| Compound | Space group | Functional | Remark | Result |
|---|---|---|---|---|
| alpha-cupric iodate | - | r2SCAN+U | with a line 83% as strong at 694 cm⁻¹ | frequency of the strongest infrared line 722 cm⁻¹ |
| orthorhombic CuMnVO4 | Cmcm | r2SCAN+U | with a line 93% as strong at 697 cm⁻¹ | frequency of the strongest infrared line 799 cm⁻¹ |
| orthorhombic CuNiGeO4 | Imma | r2SCAN+U | - | frequency of the strongest infrared line 408 cm⁻¹; strength of the strongest infrared line 1341 km/mol per formula unit; strength per volume of all the infrared lines 57.99 km/mol per Å³; share of the strongest infrared line in the strength of all 32 %; highest vibration at Γ, without the longitudinal shift 712 cm⁻¹ |
| monoclinic Ca5CuO6 | C2/m | r2SCAN+U | with a line 83% as strong at 259 cm⁻¹ | frequency of the strongest infrared line 271 cm⁻¹ |
| orthorhombic Ba2Cu3O5 | Cmmm | r2SCAN+U | with a line 83% as strong at 441 cm⁻¹ | frequency of the strongest infrared line 528 cm⁻¹ |